First-principles data

* a regular Hf-O bond near the interface of amorphous HfO2 on amorphous SiO2 (model 2), 0.9 Å into the amorphous HfO2 from interface 1, total charge 0, reaction: among the atoms of Hf-O + H2, a step that breaks Hf-O and H-H and forms Hf-O, Hf-H, Hf-O and O-H: r2SCAN+rVV10 (remark: one path at one site in one model; may include a change elsewhere in the stack; not checked against measurements) energy of the reaction-path starting point relative to the neutral site and H2 at infinite separation 1.14 eV
* amorphous gallium-zinc oxide (2:1 Ga:Zn), O atom (bonded to 2 Ga and 1 Zn; 3.28 Å from the defect) at interstitial H (charge -1; as a hydroxyl; nearest metals Ga at 2.4 Å, Ga at 2.6 Å, Ga at 2.9 Å, Zn at 3.0 Å and Ga at 3.1 Å): HSE06 on r2SCAN geometries (remark: such values missed their lab check; a learned potential made the glass; metals trap two of the electrons) ¹⁷O QCC (C_Q) 5.97 MHz
* bare CoSi2(111), ending in a Si-Co-Si trilayer, ordered monolayer of the amine C8H19N (R-NH2 → RNH2*, R = octyl), 4.1 molecules per nm², 2 per cell: BEEF-vdW on rev-vdW-DF2 geometries (remark: not checked against measurements; not every molecule is bonded to the surface) reaction energy per molecule relative to the uncoated surface and gas-phase molecules (negative = favorable) -1.01 eV
* rutile germanium oxide, Ni incorporated on the Ge sublattice (Ni_Ge): r2SCAN with HSE06 band edges (remark: such peaks were too low in GaN; this method missed its lab check on levels) peak photon energy emitted if hole capture by the -1 charge state is radiative 1.18 eV
* amorphous indium-zinc oxide (1:5 In:Zn), Zn atom (bonded to 4 O; 3.73 Å from the defect) at an O vacancy holding one H (charge +1; as H on metal; the missing O was bonded to 4 Zn; nearest metals Zn at 1.9 Å, Zn at 2.0 Å, Zn at 2.0 Å, Zn at 2.6 Å and In at 3.0 Å): LAK on r2SCAN geometries (remark: such values missed their lab check; a learned potential made the glass) ⁶⁷Zn quadrupole coupling constant (C_Q) 15.8 MHz
* amorphous In-Ga-Zn oxide (In:Ga:Zn = 5:1:6), O atom (bonded to 2 In, 1 Ga and 1 Zn; 3.28 Å from the defect) at an O vacancy (charge 0; the missing O was bonded to 2 In and 2 Zn; nearest metals In at 1.6 Å, In at 1.9 Å, Zn at 2.3 Å, Zn at 2.7 Å and Zn at 2.9 Å): r²SCAN (remark: not checked against measurements; a learned potential made the glass; with the core hole its sign may differ) O 1s BE shift (initial state only) vs. mean O BE of the defect-free film -0.06 eV, initial-state O 1s core-level shift (CLS) from the same atom's binding energy in the pristine structure -0.17 eV
* adsorbed 4-atom Rh cluster on hydroxylated monoclinic-phase HfO2(-111) carrying 2.3 terminal and 2.3 bridging OH per nm², lowest heaped or upright form: r2SCAN+rVV10 minimum Rh–Rh distance within the cluster 2.35 Å, shortest distance to a surface O atom 2.08 Å, Bader charge transfer from the cluster to the support (positive when the cluster loses electrons) 0.10 e, Σm_Hirshfeld over the cluster atoms (spin only) 1.9 Bohr magnetons, cluster–support adhesion energy, E_adh (gas-phase cluster fixed in the adsorbed geometry as reference, positive for binding) 4.80 eV
* beta-gallia, complex formed by Ca incorporated on the Ga sublattice and an O vacancy defect (Ca_Ga–Vac_O), on the Ga site with 6 O neighbours at a mean 2.00 Å and the O site with 3 Ga neighbours at a mean 1.87 Å, net spin 1 μB at charge 0 and 0 μB at charge -1, in a metastable form at charge 0: DD-r2SCAN (remark: one charge is never the lowest (negative U); the host also self-traps holes; such values missed their lab check) classical (Franck-Condon) emission energy for radiative hole capture at charge -1 1.59 eV, E_opt (vertical), hole photoionization to the valence band from charge 0 4.61 eV
* α-AlF3(01-12) with a single AlF3 ad-unit, ligand transfer F* + TiCl4 → Cl* + TiFCl3, which hands Cl to the added Al atom (originally bonded to 5 F; already with 1 Cl in place of as many F), 1.92 nm² cell: transition-state theory on HSE06-D3(BJ)//r2SCAN+rVV10 (remark: r2SCAN+rVV10 missed its lab check on barriers; a higher saddle may lie on the way; a lower path may exist; the barrier may be largely the molecule's release from another site; the products lie above the transition state) common logarithm of the reaction frequency per free site in s⁻¹ at 350 °C, gas supplied at 1 Torr 1.0, log10 of the first-order rate constant in s⁻¹ for reaction of the adsorbed reactant at 150 °C -4.8, log10 of the first-order rate constant in s⁻¹ for reaction of the adsorbed reactant at 250 °C -1.0, log10 of the first-order rate constant in s⁻¹ for reaction of the adsorbed reactant at 350 °C 1.6
* the reaction Si2H6* → 2 SiH3* on Si-terminated TaSi2(10-12) precovered with 11.8 Si per nm², 1.53 nm² cell: optB88-vdW//rev-vdW-DF2 (remark: not checked against measurements) reaction energy for separately adsorbed reactants and products -1.26 eV
* Ni(CH2CHCH2)Cp adsorbed on Si-terminated NiSi2(111) precovered with 5.2 CH2CHCH2 per nm², 1.15 nm² cell: r2SCAN+rVV10//rev-vdW-DF2 (remark: the same calculation in rev-vdW-DF2 missed its lab check on clean surfaces; the search may have missed a lower arrangement of the layer; it binds differently on the clean surface) weakening of adsorption relative to the clean surface (positive if weaker) 1.30 eV
* the reaction cyclo[CH2CH2CH2CH2CH]* → cyclo[CH2CH2CH2CHCH]* + H* on Pt(111): optB88-vdW//rev-vdW-DF2 (remark: not checked against measurements) reaction energy for separately adsorbed reactants and products -0.32 eV
* adsorbate-free Mo(110), band of the Mo-C stretch of C bonded to three Mo, O and W (the lower in wavenumber of 2 such; one mode per cell) at the reacting site after the step W(CO)6 → W(CO)5* + CO*, 1.1 nm² cell: r2SCAN+rVV10 (remark: such values missed their lab check in r2SCAN+rVV10; the product may have lower forms) harmonic frequency ω 341 1/cm
* rutile titanium(IV) oxide, Mn incorporated on the Ti sublattice (Mn_Ti), net spin 3 μB at charge 0 and 4 μB at charge -1: HISS + one-dimensional multiphonon theory with HSE06 coupling (remark: depends on the cell's size; from an extrapolated curve; such values missed their lab check badly, and real capture can be far faster) electron-capture cross section of the 0 charge state at 300 K, direct multiphonon process 1.1e-18 cm²
* gaseous Nb(iPr)F4, name: tetrafluoro(isopropyl)niobium: ωB97M-V//ωB97X-D3(BJ) Nb 4d character of the excess-electron orbital in the relaxed anion 76 %, F 2p character of the excess-electron orbital in the relaxed anion 15 %, residual weight of the relaxed anion's extra-electron orbital after projecting out the occupied free-atom shells 7 %, RMS radius of the excess-electron orbital in the relaxed anion 1.3 Å
* zinc blende ZnSe, native Se interstitial (Se_i), in its lowest form at each charge: DD-r2SCAN (remark: not checked against measurements) relaxation volume in charge state +1 with the Fermi level at the valence band maximum 32.9 Å^3, ΔV_rel (q = +1, E_F = E_C) 44.1 Å^3, biaxial strain coefficient of the defect formation energy ((001) plane, tensile positive), lowest value over all orientations, charge state +1, Fermi energy at the valence-band edge -167 meV/%, biaxial strain coefficient of the defect formation energy ((001) plane, tensile positive), highest value over all orientations, charge state +1, Fermi energy at the valence-band edge -72 meV/%, strain derivative of the defect formation energy for uniaxial stress along [110] (tensile strain positive), charge state +1, E_F at the VBM, minimum over defect orientations -92 meV/%, strain coefficient of the formation energy (tension positive) for uniaxial loading along [110] with free lateral relaxation, most positive over orientations, charge +1, Fermi level at E_V -28 meV/%